When a free-standing 1.25 nm thick (001) film of TiSi [Pnma] (20 atomic layers, both faces Si/Ti-terminated and cut 1.13 Å above the next Si/Ti layer, 300 K, current along [010], by projection on atomic spheres) is calculated with r2SCAN, the relative contribution of atomic layer 1 from the top (titanium) to the ballistic conductance is 11.1 %, the relative contribution of atomic layer 2 from the top (silicon) to the ballistic conductance is 0.6 %, the relative contribution of atomic layer 3 from the top (silicon) to the ballistic conductance is 0.6 %, the relative contribution of atomic layer 4 from the top (titanium) to the ballistic conductance is 10.8 %, the relative contribution of atomic layer 5 from the top (titanium) to the ballistic conductance is 8.4 % and the relative contribution of atomic layer 6 from the top (silicon) to the ballistic conductance is 0.8 %.

We ran r2SCAN on O at an interstitial site in amorphous In-Ga-Zn oxide (In:Ga:Zn = 2:1:1 at. ratio) (at a site where it rests at charge 0 as a peroxide ion, with O bonded to Ga at 1.87 Å, In at 2.22 Å, and O bonded to Zn at 2.12 Å, In at 2.13 Å, In at 2.50 Å, Fermi level at the conduction band minimum, against ½O2) (remark: a learned potential made the glass; not checked against measurements, and a related check on crystals missed; a single hole may be bound too weakly; one site in one model; includes a lasting rearrangement of the glass) and found that its energy of formation for charge state -1 is 0.39 eV.

When one Au atom on free-standing pristine monolayer 1H-WSe2 is calculated with HSE06+rVV10 on r²SCAN+rVV10 geometries (remark: the same calculation in r2SCAN+rVV10 missed its lab check), the Eb at the lowest-energy site, relative to the free atom (positive = bound) is 0.81 eV and the energy at the top of the pass-through barrier, relative to the atom far from the sheet is 3.37 eV.

When nickel monoaluminide (NiAl) [#221] (under [211] uniaxial tensile stress) is calculated with r2SCAN, the transverse strain ε⊥ orthogonal to [01-1] and the load under an applied tensile strain of 1% is -0.1 %, the transverse strain ε⊥ orthogonal to [01-1] and the load under an applied tensile strain of 2.5% is -0.3 %, the transverse strain ε⊥ orthogonal to [01-1] and the load under an applied tensile strain of 5% is -0.5 %, the transverse strain ε⊥ orthogonal to [01-1] and the load under an applied tensile strain of 7.5% is -0.6 %, the transverse strain ε⊥ orthogonal to [01-1] and the load under an applied tensile strain of 10% is -0.8 % and the transverse strain ε⊥ orthogonal to [01-1] and the load under an applied tensile strain of 12.5% is -1.0 %.